First-principles data

crystal & system & theory & remark & pseudocubic short-axis length [Å] & intermediate pseudo-cubic cell parameter [Å] & largest of the three pseudocubic cell lengths [Å] \\
\hline
Hf0.5Zr0.5O2 (polar orthorhombic Pca2₁) doped with Ca on 3.12% of the cation sublattice and charge-balanced by vacancies on 1.56% of O sites & coherent with the (001) plane of the polar phase at +3% biaxial strain, in its own most stable orientation, one SQS supercell (Zr16Hf15CaO63) & DFT (LDA) & not checked against measurements & 4.901 & 5.151 & 5.355 \\
Hf0.5Zr0.5O2:Mg (6.25 cat%) in the monoclinic P21/c phase with compensating V_O on 3.12% of sites & coherent with the (001) plane of the polar phase at 0% biaxial strain, in its own most stable orientation, one SQS supercell (Hf15Zr15Mg2O62) & DFT (r2SCAN) & not checked against measurements & 5.056 & 5.236 & 5.299 \\